[r²SCAN] orthorhombic dimolybdenum carbide (Pbcn), interstitial sulfur atom (Sᵢ), S takes a site of C and pushes that atom out, under 1 bar each of H2S and H2, if no compound forms (remark: not checked against measurements; the lowest interstitial has a host atom off its site, which may take a high barrier to reach; in the undisturbed crystal it would dissolve less, bind to vacancies more strongly and perhaps move faster): log₁₀ solubility of S (S/host atomic ratio) at 100 °C = -45.6, log₁₀ solubility of S (S/host atomic ratio) at 400 °C = -26.5, log₁₀ solubility of S (S/host atomic ratio) at 800 °C = -17.5
[r²SCAN] cubic trimolybdenum silicide (Pm-3n), interstitial sulfur atom (Sᵢ), under 1 bar of S2, if no compound forms (remark: not checked against measurements): log₁₀ solubility of S (S/host atomic ratio) at 100 °C = -73.3, log₁₀ solubility of S (S/host atomic ratio) at 400 °C = -42.5, log₁₀ solubility of S (S/host atomic ratio) at 800 °C = -28.2
[r²SCAN] Ni2Al3 (P-3m1), interstitial S, S takes a site of Ni and pushes that atom out, under 1 bar of S2, if no compound forms (remark: not checked against measurements; the lowest interstitial has a host atom off its site, which may take a high barrier to reach; in the undisturbed crystal it would dissolve less, bind to vacancies more strongly and perhaps move faster): log₁₀ solubility of S (S/host atomic ratio) at 100 °C = -14.8, log₁₀ solubility of S (S/host atomic ratio) at 400 °C = -10.2, log₁₀ solubility of S (S/host atomic ratio) at 800 °C = -8.0
[r²SCAN] tetragonal ruthenium oxide (P4₂/mnm), interstitial sulfur atom (Sᵢ), under 1 bar each of H2S and H2, if no compound forms (remark: not checked against measurements; run without spin, though r2SCAN would give the crystal moments): log₁₀ solubility of S (S/host atomic ratio) at 100 °C = -52.5, log₁₀ solubility of S (S/host atomic ratio) at 400 °C = -30.6, log₁₀ solubility of S (S/host atomic ratio) at 800 °C = -20.3